Crystal & Symmetry & Case & Method & Remark & Result \\
\hline
Na2PtS2(0 1 0) & Immm, No. 71 & 13.2 Å thick & PBEsol & - & IP 4.64 eV \\
Nb14MoIn & P4/mmm & neutral Nb vacancy (site 1 of 5), 32-atom cell & r2SCAN & - & average outward displacement of the defect's nearest neighbors -0.073 Å; greatest distance moved by any host atom 0.073 Å \\
GeSbTe3 & - & S_Te (next to 1 Ge and 2 Sb) in a sheet, dopant: S, 4.17% & MS0 & doubtful & work function φ 5.02 eV \\
D019 WIr3 & - & Co_Ir, 1-in-18 replacement & PET-OMat-S (machine-learned potential) & - & energy of substitution 0.41 eV \\
CoNi2Se4(0 1 0) & C2/m, No. 12 & 5.4 Å thick & r2SCAN & - & work function φ 5.23 eV \\
Ru4Ir(10-11) & R-3m, No. 166 & 6.9 Å thick & r2SCAN & - & D(E) averaged from about 0.2 eV below to about 0.2 eV above EF 1.271 states/eV per atom \\
HfAuIn & P-6m2, No. 187 & - & PBEsol & - & D(E) averaged from about 0.2 eV below to about 0.2 eV above EF 0.553 states/eV per atom; average electron speed at the Fermi level 4.933 10⁵ m/s; polycrystalline shear modulus in the Voigt-Reuss-Hill approximation 55.88 GPa; aggregate Young's modulus Y (VRH) 147.0 GPa; elastic constant C11 228.8 GPa; elastic constant C12 122.3 GPa \\
InGa5P3Sb3 & P1 & neutral Sb-on-Ga antisite (site 2 of 5), 24-atom cell, from the pure elements & LDA & doubtful: it includes the strain energy of another functional's geometry & formation energy E_f 1.61 eV \\
Sc2Co2Si & C2/c & (010) surface, 10.0 Å film & HSE12s & doubtful: it includes the strain energy of another functional's geometry & surface energy σ 1.73 J m⁻² \\
Sn2SiGeO8 & C2 & neutral O vacancy (site 3 of 4), 24-atom cell & WC & - & calculated max. energy gap near EF 2.873 eV; calculated energy separation between the highest filled and lowest empty states 2.873 eV \\
Mg3NiIn3Ge2 & P31m & - & r2SCAN & - & D(E) averaged from about 0.4 eV below to about 0.4 eV above EF 0.250 states/eV per atom \\
HfTi3Ni4Si4 & P-43m, No. 215 & Ni_Si^{0} (site 2 of 2), 24-atom cell, μi = μi(pure element) & vdW-DF-C09 & doubtful: it includes the strain energy of another functional's geometry & formation energy E_f 3.37 eV \\